Q: What does SOGGA give for Ca substituting for Lu in LuCuSi (P63/mmc) (1 in 8)?
A: The density of states N(E) averaged over approximately E$_{F}$ ± 0.4 eV is 0.373 states/eV per atom.

Task: estimate the DFT (r2SCAN) result for Ag4AlGa (Pm).
Answer: density of states N(E) averaged over approximately E$_{F}$ ± 0.4 eV 0.279 states/eV per atom and Ag$_{2}$Al–Ag$_{2}$Ga mixing energy (Cmmm endmembers as reference) 3.113 meV per atom

Task: estimate the DFT (LDA) result for a Ti-for-Hf substitution in AlB2-type hafnium diboride (No. 191) (1/8 substitution).
Answer: density of states N(E) averaged over approximately E$_{F}$ ± 0.4 eV 0.106 states/eV per atom

Task: estimate the HSEsol result for a neutral Y vacancy in SSiY$_{2}$ (No. 141) (periodic cell with 32 atoms).
Answer: density of states N(E) averaged over approximately E$_{F}$ ± 0.4 eV 0.310 states/eV per atom

Q: What does DFT (r2SCAN) give for Ag$_{2}$CaSr (No. 51)?
A: The density of states N(E) averaged over approximately E$_{F}$ ± 0.4 eV is 0.543 states/eV per atom.

Q: What does r2SCAN+SOC give for Sb substituting for Ta in TaMoN (P4/nmm) (1 in 8)?
A: The density of states N(E) averaged over approximately E$_{F}$ ± 0.4 eV is 0.268 states/eV per atom.

Task: estimate the DFT (r2SCAN) result for a neutral Ir vacancy (4-fold site) in GaIr$_{2}$SnSr (No. 129) (periodic cell with 30 atoms).
Answer: density of states N(E) averaged over approximately E$_{F}$ ± 0.4 eV 0.474 states/eV per atom

Task: estimate the DFT (PBEsol) result for a neutral Mo-on-P antisite (site 3 of 6) in As$_{2}$Mo$_{3}$P$_{6}$W (No. 8) (periodic cell with 36 atoms).
Answer: density of states N(E) averaged over approximately E$_{F}$ ± 0.4 eV 0.265 states/eV per atom

Task: estimate the DFT (PBEsol) result for titanium gold indium nitride (Ti4AuInN2) (P-6m2, no. 187).
Answer: density of states N(E) averaged over approximately E$_{F}$ ± 0.4 eV 0.539 states/eV per atom

Q: What does DFT (r2SCAN) give for Ni3Sn-type InTi$_{3}$?
A: The density of states N(E) averaged over approximately E$_{F}$ ± 0.4 eV is 1.129 states/eV per atom.

Task: estimate the DFT (r2SCAN) result for AgAl (No. 176) (remark: doubtful).
Answer: density of states N(E) averaged over approximately E$_{F}$ ± 0.4 eV 0.179 states/eV per atom

Q: What does r2SCAN+rVV10 give for Mo substituting for Ta in Hf2TaAu (P4/mmm) (1 in 8)?
A: The density of states N(E) averaged over approximately E$_{F}$ ± 0.4 eV is 0.882 states/eV per atom.

Q: What does rMS-RPBEl give for Bi$_{2}$PtSr$_{6}$ (No. 189)?
A: The density of states N(E) averaged over approximately E$_{F}$ ± 0.4 eV is 0.602 states/eV per atom.

Q: What does DFT (r2SCAN) give for C$_{4}$HfTa$_{2}$W (No. 8)?
A: The density of states N(E) averaged over approximately E$_{F}$ ± 0.4 eV is 0.305 states/eV per atom, the polycrystalline shear modulus in the Voigt-Reuss-Hill approximation is 215.9 GPa, the VRH Young's modulus is 529.6 GPa, the VRH Poisson's ratio is 0.227, the polycrystalline longitudinal sound velocity is 6.529 km/s and the aggregate shear-wave velocity V$_{S}$ is 3.882 km/s.

Task: estimate the DFT (PBEsol) result for an Al-for-Co substitution in B2 cobalt monosilicide (1/16 substitution).
Answer: density of states N(E) averaged over approximately E$_{F}$ ± 0.4 eV 0.796 states/eV per atom, degree of spin polarisation around E$_{F}$ -9.72 %, total spin magnetic moment of the cell 2.169 μB and maximum site-projected spin moment 0.163 μB

Task: estimate the rVV10 result for a neutral W vacancy in NbWS3Se (Pm) (36-atom cell).
Answer: density of states N(E) averaged over approximately E$_{F}$ ± 0.4 eV 0.547 states/eV per atom

Q: What does DFT (r2SCAN) give for B substituting for N (site 1 of 2) in Hf4CN2 (I-4m2) (1 in 10)?
A: The density of states N(E) averaged over approximately E$_{F}$ ± 0.4 eV is 0.450 states/eV per atom.

Task: estimate the BLYP result for NiPt$_{4}$RuSi$_{4}$ (No. 6).
Answer: density of states N(E) averaged over approximately E$_{F}$ ± 0.4 eV 0.424 states/eV per atom

Task: estimate the DFT (PBEsol) result for a neutral Sn vacancy in Mg2ScSn (P4/mmm) (32-atom cell).
Answer: density of states N(E) averaged over approximately E$_{F}$ ± 0.4 eV 0.488 states/eV per atom

Q: What does DFT (PBEsol) give for the neutral Xe interstitial in La$_{3}$Pt$_{7}$Rh$_{2}$ (No. 12) (periodic cell with 36 atoms)?
A: The density of states N(E) averaged over approximately E$_{F}$ ± 0.4 eV is 0.738 states/eV per atom.

Q: What does DFT (PBEsol) give for Al substituting for Ti in delta′-Ti2N (I41/amd) (1 in 20)?
A: The density of states N(E) averaged over approximately E$_{F}$ ± 0.4 eV is 0.478 states/eV per atom.

Q: What does optPBE-vdW give for CInYb$_{3}$ (No. 221)?
A: The density of states N(E) averaged over approximately E$_{F}$ ± 0.4 eV is 1.300 states/eV per atom.

Q: What does r2SCAN+SOC give for a Pb-for-Ga substitution in Cu$_{2}$GaY$_{4}$Zn (No. 166) (1/4 substitution)?
A: The density of states N(E) averaged over approximately E$_{F}$ ± 0.4 eV is 0.682 states/eV per atom.

Task: estimate the PBEsol+D3(BJ) result for As$_{4}$CdPb$_{2}$Zn (No. 82).
Answer: density of states N(E) averaged over approximately E$_{F}$ ± 0.4 eV 0.132 states/eV per atom